| formula | system | method | remark | result |
|---|---|---|---|---|
| Si3H8* → SiH3SiHSiH3* + H* step on NiSi(111) with Ni/Si termination and a dmap precoverage of 1.9 nm⁻² | 1.54 nm² cell, dmap: 1-dimethylamino-2-propoxide | harmonic transition-state theory on rev-vdW-DF2 | this method missed its lab check on clean surfaces' barriers; an adsorbed state may be short-lived; it may split as it lands; the layer has a lower arrangement that the search missed | log10(k_1/s⁻¹), forward step, T = 200 °C 10.1; log10(k_1/s⁻¹), forward step, T = 300 °C 10.3; log10(k_1/s⁻¹), forward step, T = 400 °C 10.5 |
| non-crystalline In–Ga–Zn oxide with [In]:[Ga]:[Zn] = 2:3:1 | H atom (neighbours In at 1.77 Å (which has 4 O), Zn at 1.92 Å (4 O); nearest O at 2.61 and 2.74 Å) at an O vacancy holding one H (charge +1; as H on metal; the missing O was bonded to 1 In, 1 Ga and 1 Zn; nearest metals In at 1.7 Å, Zn at 2.1 Å, Ga at 2.4 Å, In at 3.2 Å and In at 3.4 Å) | LAK on r2SCAN geometries | such values missed their lab check, which had only other elements; a learned potential made the glass; includes a lasting rearrangement of the glass | ²H quadrupole coupling constant C_Q 0.054 MHz; η_Q 0.38 |
| elementary step AlHBr2* → AlBr2* + H* on D0₂₃-type ZrAl3(110) with Al termination | - | harmonic transition-state theory on r2SCAN+rVV10//rev-vdW-DF2 | the same calculation in rev-vdW-DF2 missed its lab check on barriers | log10(k_1/s⁻¹), forward step, T = 200 °C 9.7; log10(k_1/s⁻¹), forward step, T = 300 °C 10.4; log10(k_1/s⁻¹), forward step, T = 400 °C 10.9; log10(k_rev/s⁻¹) at 300 °C, per site at unit coverages 11.6; log10 of the reaction probability per incident gas molecule at 300 °C 0.0 |
| reaction Ru(cymene)(chd)* → Ru(cyclo[C(CH(CH3)2)CHCHC(CH2)CHCH])(chd)* + H* on Ru(0001) precovered with 5.0 O per nm² | 1.59 nm² cell, chd: 1,3-cyclohexadiene, cymene: p-cymene | harmonic transition-state theory on r2SCAN+rVV10//rev-vdW-DF2 | the same calculation in rev-vdW-DF2 missed its lab check on clean surfaces' barriers; any barrier to entering the layer is left out; may be too fast, as any rise to the separated fragments isn't counted | log10(s_r) at 300 °C, with s_r the reactive sticking coefficient without blocking by the layer 0.0 |
| reaction intermediate for Al–O bond cleavage by F⁻ in AlCl2(H2O)-OAl(OH)2(H2O) (Al2O3 cluster model) in aqueous solution | 3 further explicit waters, etchant at 1 mol/L, a path on which the metal first binds the new group; at this point: with the bond whole and a new group other than water on the metal | ωB97M-V/SMD//B3LYP-D4 | - | Al-O Wiberg bond order (bond to the leaving group) 0.35; IAO-derived charge of the aluminum center 1.24 e; charge of the departing O atom in the intrinsic atomic orbital basis -0.89 e; Wiberg bond order of the new Al–F bond 0.44 |
| InGaZnO4 (R3m) with B on 6.25% of the Zn sites (7.7×10²⁰ cm⁻³) | crystal with Ga and Zn in separate layers, periodic array of neutral dopants, at the undoped r2SCAN lattice, site symmetry m, no spin-orbit coupling | LAK on r2SCAN geometries | not checked against measurements; another form is close in energy, and other methods may prefer it | number of free electrons per dopant atom 1 |
| clean Si0.5Ge0.5(100)-p(2×2) with buckled dimers | Cl atom (bonded to Si, and to Si of the surface) of intact adsorbed Si2Cl6, coverage 0.82 per nm² | HSE06 ΔSCF on r2SCAN+rVV10 geometries | not checked against measurements; one random arrangement of the alloy; at best metastable, as a reacted form is lower | Cl 2p3/2 core-level shift (CLS) from the line of Cl bound to Si in gas-phase Si2Cl6 -1.82 eV |
| clean α-Al2O3(0001) | O atom (bonded to C, and to Al of the surface) of intact adsorbed HCHO, coverage 0.73 per nm² | r2SCAN on r2SCAN+rVV10 geometries | - | net Bader charge of the oxygen atom in the ground state -1.36 e; Bader charge on O in the core-hole state, including the charge of the hole -0.74 e; Bader electrons gained by the adsorbate upon core-hole creation (overestimates the charge transfer) 0.25 |
| amorphous SiOC (9 at.% C, no H, modeled as Si42C10O64) | reaction Si-O + CH3OH → Si-OCH3 + H-O of one molecule with one Si-O bond, at one 1.67 Å bond picked for a low transition state, with the attacked Si bonded to 4 O, and the leaving O to 2 Si at an angle of 133° to the bond | r2SCAN+rVV10 | this method missed its lab check on reaction energies; the glass is a bond-switching model | reaction free energy ΔG (T = 25 °C, p = 1 bar for each gas) -1.16 eV; reaction free energy ΔG (T = 400 °C, p = 1 bar for each gas) -0.55 eV; reaction free energy ΔG (T = 900 °C, p = 1 bar for each gas) 0.22 eV |
| t-Hf0.5Zr0.5O2 (P42/nmc) | clamped to the polar phase's (101) plane at -2% biaxial strain, in its own lowest orientation, one quasi-random Hf16Zr16O64 cell | r²SCAN | the same calculation in r2SCAN+rVV10 missed its lab check | relative energy (polar Pca2_1 film = 0) 55.8 meV per formula unit |
| non-crystalline In–Ga–Zn oxide with [In]:[Ga]:[Zn] = 2:1:3 | O atom (bonded to 2 Ga and 1 Zn; 3.11 Å from the defect) at an O vacancy holding two H (charge +2; as one H on metal and a hydroxyl; the missing O was bonded to 2 In and 2 Zn; nearest metals In at 2.1 Å, In at 2.2 Å, Zn at 2.6 Å, Zn at 3.1 Å and Zn at 3.2 Å) | r²SCAN | not checked against measurements; a learned potential made the glass; without the cell's charged background, about 0.2 eV higher per unit of positive charge; with the core hole its sign may differ | initial-state O 1s core-level binding energy shift relative to the O average in the defect-free film 0.41 eV; O 1s binding energy shift in the initial-state approximation, relative to the same atom without the defect 0.23 eV |
| Ar segregated at the Σ5 (310)[001] symmetric tilt grain boundary in bcc Mo | one solute atom per 0.78 nm² | r²SCAN | only its sign was checked against measurements | Δ(2γ_int) per solute atom in the Rice-Wang model, solute at its most stable site on either fracture surface (negative = embrittling) -6.79 eV; work of separation with solute minus that without, per area (solute at the most stable site of either fracture surface) -1.39 J m⁻² |